## monoclinic La2O2(SeO3) [Pc]
DFT (r2SCAN) results
O 2p orbital occupancy per atom: 4.8
centre of gravity of the occupied O 2p states with respect to the top of the valence band: -2.18 eV

## TlNpSnBr6 [P-31c]
r²SCAN+rVV10 results
density of states effective mass for electrons: 14 m_0
effective density of states at the conduction band edge at 300 K: 1.3e+21 cm⁻³
energy offset of the next same-spin conduction band: 0.00 eV
exchange splitting between the conduction band minima of the two spin channels: 0.62 eV
m_h* (DOS): 13 m_0
N_V (300 K): 1.2e+21 cm⁻³

## triclinic Rb4OsN3 [P-1]
r²SCAN+rVV10 results
largest magnetic moment from the spin density integrated over an atomic sphere: 0.23 Bohr magnetons

## rhombohedral La4N3S [R-3m]
DFT (r2SCAN) results
ħω_p: 2.86 eV
RMS Fermi velocity: 5.77 ×10⁵ m/s
ρ_0λ product: 36.2 ×10⁻¹⁶ Ω m²
lowest Drude plasma frequency: 0.97 eV
maximum Drude plasma frequency: 3.43 eV
ρλ along the most favorable axis: 25.6 ×10⁻¹⁶ Ω m²

## trigonal RaNiOsO6 [P312]
r²SCAN+U results
net spin moment: 0.0 μ_B/atom

## orthorhombic Tl2PbCu(NO2)6 [Fmmm]
DFT (r2SCAN) results
m_e* along a: 0.84 m_0
electron mass parallel to the b-axis: 1.1 m_0

## orthorhombic Y4PdAu3 [Pmm2]
DFT (r2SCAN) results
elastic stiffness C11: 108 GPa
elastic stiffness C12: 70.4 GPa
elastic stiffness C13: 67.4 GPa
elastic stiffness C22: 128 GPa
elastic stiffness C23: 81.3 GPa
elastic stiffness C33: 138 GPa

## orthorhombic Ba6Sr3Ir [Cmcm]
DFT (r2SCAN) results
shortest Ba–Ir distance: 2.98 angstrom
shortest Sr–Ir distance: 2.99 angstrom
shortest Ba–Sr distance: 4.22 angstrom

## orthorhombic Li2CeSe2S [Cmmm]
DFT (r2SCAN) results
E_f: -1.7 eV atom⁻¹

## rhombohedral Sc3Hf4NbN8 [R-3m]
DFT (r2SCAN) results
E_f: -2.0 eV atom⁻¹

## triclinic C18H16FNO2S2 [P-1]
hybrid DFT (HSE06) results
theoretical bandgap: 4.2 eV

## Na3TbHo2S6 [C2/m]
DFT (r2SCAN) results
shortest Ho–S distance: 2.73 angstrom
shortest Tb–S distance: 2.75 angstrom
shortest Na–S distance: 2.90 angstrom